r²SCAN gives an O atom (bonded to 1 In, 1 Ga and 2 Zn; to 2 In, 1 Ga and 1 Zn without the defect; 2.19 Å from the defect) at an O vacancy (charge 0; the missing O was bonded to 2 In and 1 Zn; nearest metals In at 1.7 Å, Zn at 1.8 Å, In at 1.9 Å, In at 3.3 Å and Zn at 3.3 Å) in amorphous In-Ga-Zn oxide (In:Ga:Zn = 3:1:1) (remark: such values missed their lab check; a learned potential made the glass; it may ionize in a larger cell; includes a lasting rearrangement of the glass) an electric quadrupole coupling constant C_Q of the O-17 nucleus of 2.21 MHz and a quadrupole asymmetry parameter η of 0.69.

HSE06 on r²SCAN geometries predicts that an O atom (bonded to 2 In and 2 Zn; 3.47 Å from the defect) at interstitial H (charge -1; as a hydroxyl; nearest metals Zn at 2.6 Å, In at 2.7 Å, In at 2.8 Å, Zn at 2.9 Å and In at 3.1 Å) in non-crystalline In-Zn oxide of metal composition In:Zn = 2:1 (remark: such values missed their lab check; a learned potential made the glass; it may ionize in a larger cell; metals trap two of the electrons, and in HSE06 such forms are almost never as stable as charge +1) has an electric quadrupole coupling constant C_Q of the O-17 nucleus of 3.28 MHz.

r²SCAN predicts that an O atom (bonded to 1 In, 1 Ga and 1 Zn; 2.84 Å from the defect) at an O vacancy holding two H (charge 0; as two H on metals; the missing O was bonded to 3 In; nearest metals In at 2.1 Å, In at 2.1 Å, In at 2.1 Å, Ga at 3.2 Å and Zn at 3.7 Å) in amorphous In-Ga-Zn-O (In:Ga:Zn = 1:2:1) (remark: such values missed their lab check; a learned potential made the glass) has an electric quadrupole coupling constant C_Q of the O-17 nucleus of 4.23 MHz and a quadrupole asymmetry parameter η of 0.59.

r²SCAN with semicore states predicts that an O atom (bonded to 1 In, 1 Ga and 1 Zn at 1.85 to 2.19 Å) in amorphous In-Ga-Zn-O (In:Ga:Zn = 3:1:2) (defect-free, quenched sample 7) (remark: such values missed their lab check; a learned potential made the glass) has an electric quadrupole coupling constant C_Q of the O-17 nucleus of 4.44 MHz.

HSE06 on r²SCAN geometries gives an O atom (bonded to 4 In; 3.73 Å from the defect) at an O vacancy holding one H (charge +1; as H on metal; the missing O was bonded to 1 Ga and 2 Zn; nearest metals Ga at 1.9 Å, Zn at 2.0 Å, Zn at 2.3 Å, In at 3.0 Å and Ga at 3.4 Å) in amorphous In-Ga-Zn-O (In:Ga:Zn = 5:1:3) (remark: such values missed their lab check; a learned potential made the glass) an electric quadrupole coupling constant C_Q of the O-17 nucleus of -1.65 MHz.

r²SCAN with semicore states gives an O atom (bonded to 3 In and 1 Ga at 1.96 to 2.23 Å) in underdense amorphous InGaZnO4 of density 5.53 g/cm³ (defect-free, quenched sample 8) (remark: such values missed their lab check; a learned potential made the glass) an electric quadrupole coupling constant C_Q of the O-17 nucleus of -1.84 MHz.

LAK on r²SCAN geometries gives an O atom (bonded to 4 Ga at 1.94 to 2.06 Å) in am-Ga2O3 (defect-free, quenched sample 2) (remark: such values missed their lab check; a learned potential made the glass) an electric quadrupole coupling constant C_Q of the O-17 nucleus of -1.89 MHz.

HSE06 on r²SCAN geometries predicts that an O atom (bonded to 1 Ga and 3 Zn; 2.55 Å from the defect) at interstitial H (charge +1; as a hydroxyl; nearest metals Zn at 2.4 Å, Zn at 2.6 Å, Zn at 2.6 Å, Zn at 2.6 Å and Zn at 2.7 Å) in non-crystalline Ga-Zn oxide of metal composition Ga:Zn = 1:5 (remark: such values missed their lab check; a learned potential made the glass) has an electric quadrupole coupling constant C_Q of the O-17 nucleus of -3.19 MHz.